formula & space group & case & functional & remark & result \\
\hline
Mo₃ReS₅Se₃ & P3m1, No. 156 & (0001) plane strained biaxially by +0.8% & DFT-PBE & - & N(E) within ~0.4 eV of E_F 0.241 states/eV per atom; DOS spin polarization near E_F 17.28 %; maximum local spin moment 0.378 μ_B \\
CoAl2 & Cmmm & - & DFT-PBE & doubtful: it includes the strain energy of another functional's geometry & E_f -0.3 eV atom⁻¹ \\
PbSi₂C₂Sn & Imm2, No. 44 & - & DFT-PBE & doubtful: it includes the strain energy of another functional's geometry & E_f 0.3 eV atom⁻¹ \\
K₂Sb₂ZrS₆ & P-3, No. 147 & - & MACE-MPA-0 (machine-learned potential) & - & Hill-averaged shear modulus G_H 12.77 GPa; Young's modulus E in the Hill approximation 33.26 GPa; C11 58.89 GPa; C12 23.64 GPa; C13 13.44 GPa; C33 41.29 GPa \\